According to HSE06, PbCdSTe (R3m) has a formation energy of -0.47 eV per atom.
According to SCAN+rVV10, strontium cadmium oxide (Sr3Cd2O5) (Immm) (in the unit cell of Sr3Cu2O5) has a density of states within about 0.2 eV of the Fermi level of 0.144 states/eV per atom.
According to PBEsol, the Cr-Fe compound Cr3Fe5 (Cmmm) (remark: doubtful) has a longest distance from Cr to its first shell of neighbours of 2.487 Å.
According to TM, strontium magnesium lithium silicide (SrMgLiSi2) (P42/mmc) (in the unit cell of SrMgZnSi2) has a density of states within about 0.2 eV of the Fermi level of 0.252 states/eV per atom.